DFT results

NH₃* on Al/Sc-terminated Al₃Sc(111) by detailed balance with unit sticking on RPBE//rev-vdW-DF2 (remark: the same calculation in rev-vdW-DF2 missed its lab check on binding energies) → log10(k_d/s⁻¹) for desorption at 200 °C 9.0, log10(k_d/s⁻¹) for desorption at 300 °C 10.0, log10(k_d/s⁻¹) for desorption at 400 °C 10.7
free-standing (112) slab of tetragonal (P42/nmc) ZrO₂ with 8 cation layers, clean surfaces, biaxial strain ε = +3%, indices of the 3.6 × 3.6 × 5.2 Å bulk cell by r2SCAN+rVV10 (remark: not checked against measurements; it may have no barrier to the lower form; only metastable) → avg. bond length (cation layer no. 1 from the surface, top/bottom avg.) 2.045 Å, avg. bond length (cation layer no. 2 from the surface, top/bottom avg.) 2.139 Å, avg. bond length (cation layer no. 3 from the surface, top/bottom avg.) 2.143 Å, avg. bond length (cation layer no. 4 from the surface, top/bottom avg.) 2.178 Å
amorphous InGaO_x (In/Ga = 2/1), Ga atom (bonded to 4 O; 3.96 Å from the defect) at an O vacancy holding one H (charge +1; as H on metal; the missing O was bonded to 3 In and 1 Ga; nearest metals In at 2.1 Å, Ga at 2.1 Å, In at 2.4 Å, In at 2.6 Å and In at 3.3 Å) by LAK on r2SCAN geometries (remark: such values missed their lab check; a learned potential made the glass; the sign means little, as η is near 1) → C_Q (e²qQ/h) of ⁷¹Ga -11.4 MHz
diamond cubic Si [Fd-3m], vacancy of Si next to a vacancy of Si, in its lowest form at each charge by HSE06 hybrid DFT → Ω_rel for q = +1 with E_F at the valence-band maximum -24.5 Å³, ΔV_rel (q = +1, E_F = E_C) -27.4 Å³, biaxial strain coefficient of the defect formation energy ((001) plane, tensile positive), lowest value over all orientations, charge state +1, Fermi energy at the valence-band edge 99 meV/%, maximum dE_f/dε over defect orientations for biaxial tensile strain in the (001) plane, q = +1, E_F at the VBM 369 meV/%, rate of change of the formation energy with uniaxial-stress tensile strain along [110], q = +1, Fermi energy at the valence band edge, lowest value over orientations -2 meV/%, formation energy change per unit tensile strain under [110] uniaxial stress, highest value over orientations, q = +1, E_F at the valence band maximum 347 meV/%
P21/c monoclinic phase of HfO₂ with Zr dopants occupying 25% of cation sites, unstressed, disorder represented by a single Hf₂₄Zr₈O₆₄ quasirandom cell by r2SCAN+rVV10 (remark: not checked against measurements) → total energy relative to the ferroelectric orthorhombic phase (Pca21) -41.4 meV per formula unit
AlMe2Cl adsorbed on fluorinated bixbyite In2O3(111), with 10.1 F per nm², coverage 0.56 per nm², intact by r2SCAN+rVV10 (remark: one of several forms of this termination; a bond of the surface opens) → surface deformation energy 1.23 eV, molecular deformation energy on adsorption 0.98 eV, adsorbate-surface interaction energy E_int at the adsorbed geometry -4.72 eV, nonlocal dispersion contribution to the adsorption energy -0.37 eV
SF₆ on a hydroxylated hexagonal La₂O₃(0001) slab with 10.0 surface OH per nm², associative (non-dissociative) adsorption at 0.83 nm⁻² by r2SCAN+rVV10 (remark: one of several forms of this termination; the surface is metastable, as it has a lower form; at best metastable, as a reacted form is lower in r2SCAN+rVV10) → net atoms-in-molecules (Bader) charge on the adsorbate -0.05 e, adsorption-induced vacuum level shift -0.02 eV
cleavage of the Si–N bond of the silicon nitride cluster model SiF₃-N(SiH₃)₂ by HCl in aqueous solution, 3 more waters included explicitly, 1 mol dm⁻³ etchant with its components already associated, proceeds associatively by DLPNO-CCSD(T)/CBS//B3LYP-D4 plus ωB97M-V/SMD solvation (remark: this method missed its lab check; ωB97M-V's Si-N barriers are far below those from measured etch rates) → activation free energy at 25 °C (largest rise from the reactants or any earlier minimum) 62.3 kJ/mol, log10 of the reaction rate per bond in 1/s from the Eyring equation at 25 °C with the preassociated etchant complex at 1 M 1.9
an extra Cu atom in amorphous HfAl2O5, charge -1, Fermi level at mid-gap, mean over cells' lowest sites by HSE06 on r2SCAN geometries (remark: not checked against measurements; a learned potential made the glass; the glass settled further in some cells) → insertion energy relative to an isolated Cu atom 0.47 eV
extra Ru atom in PSG with P:Si = 1:8, charge state +2, averaged over the lowest-energy site in each cell by r2SCAN meta-GGA (remark: the glass is a bond-switching model) → net atomic charge of Ru from Bader analysis 1.36 e, net magnetic moment (spin) 4 μ_B
neon–krypton neutral-atom pair in isolation, lowest-energy electronic solution found, vs. two non-interacting atoms by scalar-relativistic ωB97M-V (remark: the same calculation in r2SCAN missed its lab check on noble gases' repulsion below 80 eV) → interaction potential at an internuclear distance of 0.15 Å 11870.5 eV, interaction potential at an internuclear distance of 0.2 Å 6945.8 eV, interaction potential at an internuclear distance of 0.25 Å 4404.5 eV, interaction potential at an internuclear distance of 0.3 Å 2895.6 eV, interaction potential at an internuclear distance of 0.35 Å 1971.4 eV, interaction potential at an internuclear distance of 0.4 Å 1388.5 eV
the gas-phase reaction WCl5 + SiH(NH2)3 → WHCl4 + SiCl(NH2)3, second reactant: a molecular model of a hydride on nitride; surface modeled: silicon nitride by ωB97M-V//ωB97X-D3(BJ) (remark: another of the model's groups binds in the highest saddle, which may lie too low) → Eckart tunneling correction factor for the highest transition state at 100 °C 1, Eckart tunneling correction factor for the highest transition state at 200 °C 1, Eckart tunneling correction factor for the highest transition state at 300 °C 1, Eckart tunneling correction factor for the highest transition state at 400 °C 1
wurtzite AlN with Sc on 41.7% of the cation sites, with the dopants confined to every second basal plane, stress-free, Al28Sc20N48 cell, uniform polarization reversal through the layered hexagonal structure by DFT-LDA (remark: the same calculation in r2SCAN+rVV10 missed its lab check; real films switch at far lower fields) → intrinsic switching field from the maximum slope of the energy path, forward 8.5 MV/cm, intrinsic E_c from the steepest slope of the path (backward) 8.5 MV/cm
F-43m 3C-SiC with P impurities filling 3.12% of the Si sites (N_P = 1.5×10²¹ cm⁻³), neutral dopants in a periodic supercell, undoped r2SCAN lattice parameters, without SOC by LAK on r2SCAN geometries (remark: not checked against measurements) → Fermi level position with respect to the conduction band edge (E_F − E_c) 0.611 eV
an isolated pair of neutral Al and P atoms, lowest electronic state found by scalar-relativistic r2SCAN → highest occupied molecular orbital (HOMO) energy at r = 0.125 Å -3.94 eV, highest occupied molecular orbital (HOMO) energy at r = 0.15 Å -4.28 eV, highest occupied molecular orbital (HOMO) energy at r = 0.2 Å -5.04 eV, highest occupied molecular orbital (HOMO) energy at r = 0.25 Å -5.70 eV, highest occupied molecular orbital (HOMO) energy at r = 0.3 Å -6.07 eV, highest occupied molecular orbital (HOMO) energy at r = 0.35 Å -5.07 eV
polar orthorhombic ZrO₂ (space group Pca2_1) with compensating V_O on 1.56% of O sites and Y on 6.25% of cation sites, the dopants filling adjacent cation planes normal to the b axis in turn, relaxed lattice, Zr₃₀Y₂O₆₃ simulation cell by DFT-LDA (remark: not checked against measurements) → VRH bulk modulus 217 GPa, isotropic aggregate shear modulus, (G_V + G_R)/2 101 GPa
amorphous phase of InGaZnO₄ (270 K/ps quench), Ga atom (bonded to 4 O at 1.82 to 1.90 Å), melt-quench model no. 8, without defects by LAK on r2SCAN geometries (remark: such values missed their lab check; a learned potential made the glass) → C_Q (e²qQ/h) of ⁷¹Ga -17.6 MHz
clean Rh(111), C atom (in C2H6N; bonded to 3 H and N; one of 2 alike) of the adsorbed product of the step Hf(NMe2)4 → Hf(NMe2)3* + NMe2*, surface coverage 1.01 nm⁻² by PBEsol ΔSCF on r2SCAN+rVV10 geometries (remark: its lab check passed, but had no case like this; the product may have lower forms) → C 1s core-level binding energy relative to E_F (calibrated against one experimental peak) 285.10 eV
ZrN [Fm-3m], substitutional Pt impurity at the Zr site (Pt_Zr) by RPBE on r2SCAN geometries (remark: not checked against measurements) → E_sol(Pt), μ_Pt = E_bulk(Pt), μ_Zr = E_bulk(Zr) 5.04 eV
gas-phase protolysis Cu(acac)2 + HI → Cu(acac)I + Hacac, Hacac: acetylacetone (enol), acac: acetylacetonate by ωB97X-D3(BJ) → S(TS) − S(separated reactants) at 298 K and 1 bar on the doublet spin surface -155.2 J/(mol K), zero-point energy of the doublet transition state relative to the separated reactants 9.0 kJ/mol
Ni(CH₃N(CH₂)CH₂CH₂N(CH₃)CH₃)Cl₂ fragment on the nickel/Si-terminated NiSi(111) surface by r2SCAN+rVV10//rev-vdW-DF2 (remark: the same calculation in rev-vdW-DF2 missed its lab check; some starts fell apart, so it may be short-lived) → formation energy referenced to solid Ni and gas-phase CH₄, NH₃, HCl and H₂ 2.08 eV
aqueous cleavage of the Zn-O bond of Zn(OH)(H2O)2-OIn(OH)2(H2O) (a cluster model of an oxide of In, Ga, Zn or Sn, such as IGZO or ITO) by oxalic acid, 1 M etchant, 3 more waters treated explicitly, bond from the metal to the incoming group forms first by r2SCAN-D4/SMD//B3LYP-D4 (remark: this method missed its lab check; the change with temperature is unreliable; rough, as its top isn't a saddle; the metal has fewer neighbors than in many solids, so may react far more easily than its film; the metal may hold too few waters; ωB97M-V's barriers on metals are below measured ones; forms with a further bridge, which can be much lower, were left out) → common logarithm of the transition-state theory (TST) rate per bond per second in 1 molar etchant at 80 °C 6.9
amorphous SiO2 with 4.1 OH per nm², tetrakis(dimethylamido)zirconium adsorbed on a full inhibitor layer of bis(dimethylamino)dimethylsilane (bound by SiMe2(NMe2)2 + H* → SiC4H12N* + C2H7N; 2.1 per nm²), less one molecule per cell,, 1.45 nm² cell by transition-state theory on ωB97M-V//r2SCAN+rVV10 (remark: not checked against measurements; one patch of a glass that a learned potential made; the reference layer relaxed to a lower form; the slab has a lower form; with estimated vibrations) → activation energy of non-dissociative desorption at 250 °C (Arrhenius) 0.78 eV, 150 °C rate constant for desorption as the intact molecule, as log10(k/s⁻¹) 9.6, 250 °C rate constant for desorption as the intact molecule, as log10(k/s⁻¹) 11.4, 350 °C rate constant for desorption as the intact molecule, as log10(k/s⁻¹) 12.6
fcc Ir [Fm-3m], Si on Ir's site by DFT (PBEsol) (remark: this method missed its lab check) → elastic dipole P, with P_ij = P δ_ij (positive for expansion of the host) -3.8 eV